First-principles data

## Pd3Al (I4/mcm)
HISS results
D(E) averaged from about 0.2 eV below to about 0.2 eV above E_F: 0.272 states/eV per atom

## (010) Cs₄RuO₄ surface (C2/m), 6.6 Å thick film
LDA results
maximum spin magnetic moment on a single atom: 1.182 μ_B

## ordered Ga₀.₂₅Al₀.₇₅As₀.₂₅Sb₀.₇₅ (P3m1), neutral antimony-on-arsenic antisite defect, 32-atom simulation cell
HSE06 results
computed largest spacing between adjacent energy levels near the Fermi level: 0.438 eV
computed occupied-unoccupied gap: 0.438 eV

## RaMnSbF (P4/nmm), (101) surface, 8.2 Å film
GGA-PBEsol results
remark: not the ground state
net magnetic moment μ: 0.91 μ_B/atom

## Ca₂IrCuN (P4/mmm), ruthenium incorporated on the iridium sublattice, sublattice concentration 1/6
r2SCAN+SOC results
remark: doubtful: it includes the strain energy of another functional's geometry
ΔE_sub: 0.61 eV

## In₄Al₃As₂Sb₅ (Cm), tin incorporated on the aluminum sublattice (next to 4 Sb), sublattice concentration 1/9
mBEEF results
remark: doubtful: it includes the strain energy of another functional's geometry
ΔE_sub: 1.15 eV

## BaSiGe (P2/c)
PET-OMat-S (machine-learned potential) results
enthalpy of formation: -0.41 eV/atom

## Nb₃WSi₂C₆ (P3m1), tin incorporated on the silicon sublattice (site 1 of 2), sublattice concentration 1/6
optB88-vdW results
remark: doubtful: it includes the strain energy of another functional's geometry
ΔE_sub: 1.18 eV

## Rh₂Ga₂Ge (P3̄m1), neutral rhodium-on-germanium antisite defect, supercell size: 30 atoms, reference: pure elements
GGA-PBEsol results
ΔE_f: 1.59 eV

## ordered Ba₀.₅Ca₀.₅O (Pnma), rubidium incorporated on the barium sublattice, sublattice concentration 1/8
r²SCAN results
ΔE_sub: 4.10 eV

## ordered BaHf₀.₅Zr₀.₅F₆ (C222)
LDA results
remark: doubtful: it includes the strain energy of another functional's geometry
enthalpy of formation: -4.11 eV/atom

## NbRu₄CuAl₄ (Amm2)
r²SCAN results
D(E) averaged from about 0.2 eV below to about 0.2 eV above E_F: 0.316 states/eV per atom

## Ba₂SiSe₃S₂ (Cm)
GGA-PBEsol results
crystal density: 4.416 g/cm³
avg. NN distance r_NN: 2.442 angstrom
lattice constant a: 8.346 angstrom
cell length b: 10.18 angstrom
c: 6.732 angstrom
cell angle beta (conventional cell): 127.5 °

## Fe₃Co₄Pt (I4/mmm), neutral cobalt-on-iron antisite defect (14-fold site), 32-atom simulation cell
HSEsol results
D(E) averaged from about 0.4 eV below to about 0.4 eV above E_F: 0.376 states/eV per atom
spin polarization near the Fermi level: -41.77 %
net μ_spin per cell: 67.72 μ_B
maximum spin magnetic moment on a single atom: 3.413 μ_B

## Hf₂Ge (I4/mcm), tungsten incorporated on the germanium sublattice, sublattice concentration 1/8
HSE06 results
ΔE_sub: 4.12 eV

## Hf₂Si (dihafnium silicide) (I4/mcm), lead incorporated on the silicon sublattice, sublattice concentration 1/8
GGA-PBEsol results
ΔE_sub: 2.75 eV

## BaTeO4 (P21/c), (001) surface, 6.8 Å film
PBEsol+D3(BJ) results
remark: doubtful: it includes the strain energy of another functional's geometry
E_surf: 0.72 J/m²

## Zr₃TaW₈ (P3m1)
r2SCAN+SOC results
remark: doubtful: it includes the strain energy of another functional's geometry
enthalpy of formation: -0.06 eV/atom

## monoclinic Cu₂SiS₃, tin incorporated on the silicon sublattice, sublattice concentration 1/6
r²SCAN results
lattice constant a: 6.369 angstrom
cell length b: 11.15 angstrom
c: 6.359 angstrom
average distance from the dopant site to its 4 nearest neighbors: 2.430 angstrom
volume change per atom: 2.371 %

## Ta₂W₃S₉Se (R3m), neutral tungsten vacancy (site 1 of 3), supercell size: 45 atoms, reference: pure elements
r2SCAN+rVV10 results
ΔE_f: 5.42 eV

## La₃Cu₄Al₂In₂ (Fmm2)
GGA-PBEsol results
average distance from In to its 4 nearest neighbors: 2.662 angstrom

## tetragonal CsAgCl₂
LDA results
enthalpy of formation: -1.49 eV/atom

## CsZn₄P₂As (P4/mmm)
HSE06 results
computed largest spacing between adjacent energy levels near the Fermi level: 0.889 eV
computed occupied-unoccupied gap: 0.889 eV

## TiBr₂ (titanium(II) bromide) (C2/m), freestanding sheet, 4-layer slab
CHGNet 0.3.0+D3(BJ) (machine-learned potential) results
energy of cleavage: 0.38 J/m²

## Ti5Ge (Cmmm), (100) surface, 3.9 Å film
r2SCAN+SOC results
work function: 3.73 eV

## ScIn2N3 (P3m1)
HSE06 results
mean atomic volume: 15.1 Å³/atom

## (101) Y₃CuZn₂ surface (P4/mmm), 13.2 Å thick film
GGA-PBEsol results
E_surf: 1.41 J/m²

## Zr₂Ni₂Li (P4/mbm)
r2SCAN+rVV10 results
remark: doubtful: it includes the strain energy of another functional's geometry
enthalpy of formation: -0.25 eV/atom

## NaCuZr₂F₁₁ (P1̄), neutral interstitial argon, 30-atom simulation cell
PBEsol+DMFT results
maximum long-time d-shell magnetic moment in the paramagnetic phase: 0.974 μ_B
instantaneous d-shell moment (maximum over sites): 0.990 μ_B

## MgPb₃S₄ (R3̄m), neutral lead vacancy (site 1 of 2), 32-atom simulation cell
r²SCAN results
average outward displacement of the defect's nearest neighbors: 0.089 angstrom
maximum change in position of a host atom: 0.104 angstrom

## (010) ordered Mg₀.₂₅Cd₀.₇₅S₀.₇₅Se₀.₂₅ surface (Cm), 8.3 Å thick film
r²SCAN results
IP: 6.34 eV

## MgPd₃In₃ (R3̄m), lead incorporated on the indium sublattice, sublattice concentration 1/12
r²SCAN results
ΔE_sub: 0.82 eV